Simulation summary

compound & symmetry & system & functional & remark & result \\
\hline
CoNbSi & F$\bar{4}$3m & +3% uniaxial strain along [111] & GGA-PBEsol & - & min. optical phonon freq. at Γ (imag. as negative) 273.1 cm-1 \\
Pd$_2$Pt & Cmcm & -4.5% uniaxial strain along [001], other dimensions held & GGA-PBEsol & - & min. optical phonon freq. at Γ (imag. as negative) 109.1 cm-1 \\
Mn2FePd & Pmm2 & at 4 GPa & GGA-PBEsol & doubtful & mean atomic volume 11.6 Å3/atom \\
Cu$_2$Rh$_4$Zr$_5$Hf & I4mm & +3% biaxial strain in the (110) plane & r²SCAN & - & mean atomic volume 17.7 Å3/atom \\